Calculated properties

ordered GaTe₀.₂₅Se₀.₇₅ (Cm), +1.6% strain applied along the [010] axis by r2SCAN+D3(BJ) -> calculated energy gap 1.0 eV
C₇H₅IO₂ (P2₁) by LDA -> calculated energy gap 2.3 eV
Ti4CoAg (P4/mmm) by WC -> calculated energy gap 0.0 eV
LiAlHf2O6 (Pmm2) by r2SCAN -> calculated energy gap 2.9 eV
Sn2GeSi5 (Imm2) by r2SCAN -> calculated energy gap 0.2 eV
Al₂Si₄S₁₁ (P1̄) by HSE06+D3 -> calculated energy gap 2.9 eV
RbK4LiAs2 (R-3m) by PBEsol -> calculated energy gap 0.5 eV
CdPbPSb (I2₁2₁2₁) by OFR2 -> calculated energy gap 0.0 eV